1. F/α-cristobalite SiO$_{2}$(101) at a coverage of 4.9 nm⁻², etch step (*O)3SiF + HF(g) + H2O(g) → (*O)2SiF2 + *OH + H2O(g) (HF breaking the Si-O back bond, with H2O as the proton's relay), 1.63 nm² surface cell: r²SCAN+rVV10 (remark: not checked against measurements) E$_{coads}$ (both molecules before reaction, negative when bound) -0.98 eV, E(separated products) − E(separated reactants) 0.03 eV, energy of reaction for the most favourable site examined, with reactants and products at infinite separation -0.40 eV, ΔE$_{rxn}$ from isolated reactants to adsorbed products (before desorption) -0.61 eV